Formula, Symmetry, Functional, Remark, Highest Γ-point phonon frequency [1/cm]
monoclinic TiZnHo2O6, "P21/m, no. 11", DFT (r2SCAN), without LO-TO splitting, 720
trigonal ZrGa5La3O14, "P321, no. 150", DFT (r2SCAN), without LO-TO splitting, 752